Calculated properties

According to r2SCAN on HSE06 geometries, carbon on the oxygen site paired with sulfur on the oxygen site in monoclinic HfO2 (charge -1, spin 1/2, on the O site with 4 Hf at a mean 2.20 Å and the O site with 3 Hf at a mean 2.08 Å, about C1 symmetry, nucleus: Hf with 6 O at 2.09 to 2.21 Å and 1 S at 2.42 Å, 4.55 Å from the atom with the most spin) (remark: this charge is never the stable one; the isotropic part lacks core polarization) has a ¹⁷⁷Hf Fermi contact hyperfine interaction of 71.5 MHz and a dipolar ¹⁷⁷Hf hyperfine coupling constant T (A∥ = a_iso + 2T) of 5.30 MHz.
According to RPBE//rev-vdW-DF2, the reaction CH3CHCH2* → CH3CHCH* + H* on Si/Ti-terminated Ti5Si3(0001) (remark: the program warned about an electronic state) has a reaction barrier measured from the adsorbed reactant of 0.86 eV and an ETS − E(gas-phase reactant) of -0.01 eV.
At the r2SCAN level, molybdenum on the titanium site in rutile TiO2 (charge +2, atom: O with 1 Mo at 1.84 Å and 2 Ti at 2.10 to 2.12 Å, 1.8 Å from the defect) shows a QTAIM atomic charge of O in the ground state of -1.08 e and a change in O Bader charge relative to the perfect crystal of 0.09 e.
According to ωB97M-V/SMD//B3LYP-D4, the aqueous cleavage of the Si-C bond of SiF3-CH3 (a cluster model of a low-k organosilicate) by water (6 further explicit waters, in pure water, associative path) (remark: this method missed its lab check) has an E_elec(RC) rel. to isolated reactants of -16.2 kJ/mol, an electronic energy of the first transition state (Si-O bond formation) relative to the separated reactants of -12.9 kJ/mol, a ΔEel (separated reactants → INT1 adduct) of -23.9 kJ/mol, an electronic energy of TS2 (2 H transfers) relative to the separated reactants of -14.9 kJ/mol, an electronic energy of the adduct intermediate IM2 with respect to the separated reactants of -33.9 kJ/mol and an E_elec of the Si–C cleavage/H-transfer transition state TS3 relative to the sum of the isolated reactant energies of 94.5 kJ/mol.
At the binary-encounter-Bethe (BEB) theory on Hartree-Fock orbitals with an ωB97M-V threshold level, gaseous GaMe2Et (name: ethyldimethylgallium) (remark: this method missed its lab check) shows a total electron ionization (EI) cross-section maximum of 14.8 Å².
At the HSE06 level, aluminum on the silicon site paired with antisite silicon on the nitrogen sublattice in beta-Si3N4 (on the N site with 3 Si neighbours at a mean 1.73 Å, net spin 1 μB at charge +1 and 0 μB at charge 0) (remark: one charge is never the lowest (negative U); the pair isn't bound at some charges) shows a ΔQ (+1/0) of 1.97 amu^½ Å and a largest atom displacement on changing charge state, +1/0 of 0.28 Å.
At the r2SCAN+rVV10 level, a substrate-free (11-20) slab of 8 cation planes cut from hexagonal La2O3 (space group P-3m1) (indexed on a 3.9 × 3.9 × 6.1 Å cell, with 2 H2O taken up on each face per 41 Å² cell) (remark: not checked against measurements) shows a layer-averaged cation Bader charge (cation layer 1 from the surface, mean of top and bottom) of 2.17 e, a layer-averaged cation Bader charge (cation layer 2 from the surface, mean of top and bottom) of 2.10 e, a layer-averaged cation Bader charge (cation layer 3 from the surface, mean of top and bottom) of 2.08 e and a layer-averaged cation Bader charge (cation layer 4 from the surface, mean of top and bottom) of 2.08 e.
According to ωB97M-V//ωB97X-D3(BJ), the gas-phase ligand transfer SiH2I2 + Si(CH3)3N(CH3)2 → SiHI2N(CH3)2 + SiH(CH3)3 has a κ_Eckart (highest TS, 100 °C) of 1, a κ_Eckart (highest TS, 200 °C) of 1, a κ_Eckart (highest TS, 300 °C) of 1 and a κ_Eckart (highest TS, 400 °C) of 1.
At the LC-ωPBE-D3(BJ)/SMD//B3LYP-D4 level, Si-O bond scission in SiF3-OTi(OH)3 (Ti silicate cluster model) by aqueous F⁻ (3 further explicit waters, etchant at 1 mol/L, associative path) (remark: this method missed its lab check; includes the metal's uptake of water; the metal may hold too few waters; forms with a further bridge, which can be much lower, were left out) shows a ΔG(separated reactants → adduct IM3) at 25 °C of -9.4 kJ/mol, a Gibbs free energy of the fourth transition state (Si-O bond cleavage) relative to the separated reactants at 25 °C of 32.7 kJ/mol and a Gibbs free energy of the product complex relative to the separated reactants at 25 °C of 4.7 kJ/mol.
At the rev-vdW-DF2 level, the reaction HfH(cyclo[CCHCHCHCH])CpCl* → HfH(cyclo[CCHCHCHCH])Cl* + (Cp)* on Hf/N-terminated HfN(100) (remark: this method puts whole depositions too far uphill) shows a reaction energy for separately adsorbed reactants and products of -0.05 eV.
According to PBEsol on r2SCAN geometries, interstitial Pd in IrSi (space group Pnma) (remark: not checked against measurements; it pushes an atom of Ir off its site) has a solution energy of Pd relative to bulk Pd of 1.80 eV.
At the r2SCAN level, a Ga atom (bonded to 5 O; 3.75 Å from the defect) at interstitial H (charge -1; as H on metal; nearest metals Ga at 1.5 Å, In at 2.3 Å, Ga at 3.4 Å, Ga at 3.7 Å and Zn at 3.8 Å) in a-InGaZnO (In:Ga:Zn = 3:2:1) (remark: not checked against measurements; a learned potential made the glass; usually not the lowest form at this charge; includes a lasting rearrangement of the glass; without the cell's charged background, about 0.2 eV higher per unit of positive charge; with the core hole its sign may differ) shows an initial-state Ga 1s core-level shift (CLS) from the mean Ga binding energy in the defect-free film of 0.25 eV and an initial-state Ga 1s core-level shift (CLS) from the same atom's binding energy in the pristine structure of 0.06 eV.